formula & space group & case & method & remark & result \\
\hline
amorphous In-Zn mixed oxide with a molar In-to-Zn ratio of 1:5 & - & O atom (neighbours Zn at 1.96 Å (which has 4 O), Zn at 2.03 Å (4 O), Zn at 2.03 Å (4 O), In at 2.16 Å (5 O)), lower-energy rearrangement of defect-free quenched sample 6, with a broadening of 1 eV, photon energies calibrated to the peak measured for ZnO & r2SCAN with a full core hole & not checked against measurements; a learned potential made the glass & cross section at the 1st of 4 maxima in the O K-edge NEXAFS spectrum 1.07 Mb; oxygen K-edge photoabsorption cross section at peak 2 of 4 0.75 Mb; O K-edge NEXAFS cross section at the 3rd of 4 maxima 0.68 Mb; absolute height of the 4th of 4 oxygen K-edge XAS peaks 0.50 Mb \\
amorphous InGaZnO_x (In/Ga/Zn molar ratio 2/1/1) & - & In atom (bonded to 6 O; 3.91 Å from the defect) at an O vacancy (charge +2; the missing O was bonded to 2 Ga and 1 Zn; nearest metals Ga at 1.8 Å, Zn at 1.9 Å, Ga at 2.7 Å, Ga at 2.7 Å and Ga at 3.4 Å) & LAK on r2SCAN geometries & such values missed their lab check, which had only other elements; a learned potential made the glass & C_Q(¹¹⁵In) -140 MHz \\
amorphous InGaZnO_x (In/Ga/Zn molar ratio 1/3/2) & - & O atom (bonded to 2 Ga and 1 Zn; 3.53 Å from the defect) at interstitial H (charge -1; as H on metal; nearest metals Ga at 1.6 Å, Zn at 2.3 Å, Zn at 2.4 Å, Ga at 2.7 Å and Zn at 3.1 Å) & DFT-r2SCAN & such values missed their lab check; a learned potential made the glass; usually not the lowest form at this charge & ¹⁷O QCC (C_Q) 5.60 MHz; quadrupolar asymmetry 0.49 \\
GaN(10-10), with one OH on each top Ga and one H on each top N & - & etch step *NH + HF(g) → F (on 1 Ga) + *NH-H (HF splitting its H-F bond), 0.99 nm² cell & HSE06-D3(BJ)//r2SCAN+rVV10 & not checked against measurements & activation energy E$_a$ with respect to the adsorbed reactant state 1.95 eV; E$_{TS}$ (relative to separated reactants) 1.17 eV; E$_a$ (reverse) 0.33 eV \\
first intermediate of hydrolysis of the Ge-O bond of the GeO$_2$ cluster model Ge(OH)$_3$-OGe(OH)$_3$ in water & - & 2 further explicit waters, in pure water, associative path; at this point: adduct & ωB97M-V/SMD//B3LYP-D4 & - & Wiberg bond order between the central Ge and the leaving O 0.71; IAO charge on the central Ge atom 1.74 e; IAO charge on the leaving O -0.94 e \\
monoclinic hafnia & P2$_1$/c, monoclinic & C incorporated on the O sublattice paired with Mg incorporated on the Hf sublattice, charge -1, spin 1/2, on the O site with 3 Hf at a mean 2.08 Å, about C1 symmetry, nucleus: Hf with 7 O at 2.03 to 2.23 Å, 3.08 Å from the atom with the most spin & DFT-HSE06 & this charge is never the stable one & Voronoi spin population of the atom 0.014 electrons; N$_s$↑ − N$_s$↓ in the atom's PAW sphere 0.001 electrons; p-orbital spin population in the atom's PAW sphere 0.001 electrons; d-orbital spin population in the atom's PAW sphere 0.011 electrons \\
cubic WN (tungsten mononitride) & Pm$\bar{3}$m, cubic & C at a vacancy trap on the N sublattice, C coordinated by 4 W & DFT-r2SCAN & - & partial charge on carbon from Bader analysis -1.41 e; volume of the C atom's Bader basin 11.0 Å³ \\
HfZrO4 & Cmmm & interstitial Pt, in the growth that favours it most, with chemical potentials relative to the elements of 0 eV for Pt & r2SCAN with HSE06 band edges & a lower state may be missing; an unsure finite-size correction; not checked against measurements & ΔE$_f$(q = +4) with the Fermi energy at the VBM -5.04 eV \\
amorphous Si$_2$N$_2$O network & - & reaction Si-N + CH3OH → Si-OCH3 + H-N of one molecule with one Si-N bond, average of 3 typical bonds & rev-vdW-DF2 on r2SCAN+rVV10 geometries & barely checked against measurements; a learned potential made the glass; probably about 0.2 eV too low, to judge by coupled cluster on molecules; at some sites the attacked bond doesn't fully break; at some sites it includes the molecule's move from another atom, where it may react more easily & energy barrier relative to the most stable pre-reaction complex at the bond 1.83 eV \\
AlN(10-10), with one NH2 on each top Al and one H on each top N & - & reaction N-H* + N-Al(NH2)2* → (N)2Al(NH2)* + NH3 (condensation; following N-H* + AlMe3 → N-AlMe2* + CH4 and then N-AlMe2* + NH3 → N-AlMe(NH2)* + CH4 and then N-AlMe(NH2)* + NH3 → N-Al(NH2)2* + CH4; the grafted Al is bonded to one N and one NH2 of the surface), 0.93 nm² cell & RPBE//r2SCAN+rVV10 & not checked against measurements & best-site reaction energy to the separated products 0.86 eV \\
hexagonal La$_2$O$_3$ with a bare (0001) surface & - & F atom (bonded to 3 La of the surface; F-surface La 2.46 to 2.59 Å) of reacted XeF2 (split into Xe (on La) and 2 × F (on La)), areal coverage of 0.83 per square nanometer & HSE06 ΔSCF on r2SCAN+rVV10 geometries & its lab check passed, but had no case like this; other products may be lower; a little less sure, as it converged slowly & F 1s core ionization energy (relative to the vacuum level of the surface with no adsorbate, calibrated using one experimental peak) 689.03 eV \\
(0001)-oriented α-Al$_2$O$_3$ with a hydroxylated surface, 15.3 bridge-bonded OH per nm² & - & reaction O-H* + O-AlBr2* → (O)2AlBr* + HBr (later ligand exchange; following O-H* + AlBr3 → O-AlBr2* + HBr; the grafted Al is bonded to one O and two OH of the surface), slab model with a 1.37 nm² lateral cell & r2SCAN+rVV10 & - & zero-point energy correction to the activation energy -0.12 eV; change in the reaction energy on including ZPE, with the products fully separated -0.16 eV \\
amorphous In-Ga-Zn oxide (In:Ga:Zn = 1:3:6) & - & Ga atom (neighbours O at 1.87, 1.89, 1.95 and 2.00 Å; nearest metal Ga at 2.68 Å; 3.56 Å from the defect) at an O vacancy holding one H (charge 0; as H on metal; the missing O was bonded to 1 Ga and 3 Zn; nearest metals Zn at 1.5 Å, Ga at 2.0 Å, Zn at 2.5 Å, Ga at 3.1 Å and Zn at 3.1 Å) & LAK on r2SCAN geometries & a learned potential made the glass; this form is never the stable one in HSE06 & N$_s$↑ − N$_s$↓ in the atom's PAW sphere 0.017 electrons; p-orbital spin population in the atom's PAW sphere 0.035 electrons; d-orbital spin population in the atom's PAW sphere 0.017 electrons \\
amorphous InGaZnO_x (In/Ga/Zn molar ratio 5/1/6) & - & H atom (neighbours Zn at 1.68 Å (which has 3 O), Zn at 1.77 Å (4 O); nearest O at 2.55 and 2.73 Å; H at 1.73 Å) at two interstitial H from a split H2 (charge 0; as one H on metal and a hydroxyl; the metals nearest to either H are Zn at 1.7 Å, Zn at 1.8 Å, In at 2.7 Å, Zn at 2.7 Å and Zn at 2.7 Å) & LAK on r2SCAN geometries & such values missed their lab check, which had only other elements; a learned potential made the glass & NQCC C_Q for ²H 0.045 MHz; quadrupolar asymmetry 0.81 \\
a-In-Mg-Zn-O (In:Mg:Zn = 3:1:2) containing an H_i defect & - & -1 charge, hydroxyl H on an O linked to Zn at 2.01, 2.01 Å and In at 2.39 Å, next O at 1.61 Å from H & DFT-r2SCAN & a learned potential made the glass; this method's wavenumbers just missed their lab check & harmonic O–H stretch wavenumber 2825 cm^-1; O-H bond length 1.009 Å; net atomic charge of H from Bader analysis 0.61 e \\
hydrogen-terminated (100) surface of Si$_{0.5}$Ge$_{0.5}$ (2×1 reconstruction, one H per dimer atom) & - & reaction Si-H* + SiCl4 → Si-SiCl3* + HCl (ligand exchange on a hydrogen-ended surface), slab model with a 1.22 nm² lateral cell & transition-state theory on ωB97M-V//r2SCAN+rVV10 with a CCSD(T) cluster correction & not checked against measurements; one random arrangement of the alloy & log10 of the rate constant in s⁻¹ from the adsorbed state at 300 °C -5.9; log10 of the rate constant in s⁻¹ from the adsorbed state at 400 °C -3.1 \\